C14H10FN3O (P-1); r²SCAN+rVV10; average atomic basin volume of carbon from Bader analysis 10.0 Å³; average atomic basin volume of hydrogen from Bader analysis 5.8 Å³; average atomic basin volume of oxygen from Bader analysis 17.5 Å³; average atomic basin volume of nitrogen from Bader analysis 13.0 Å³; average atomic basin volume of fluorine from Bader analysis 16.5 Å³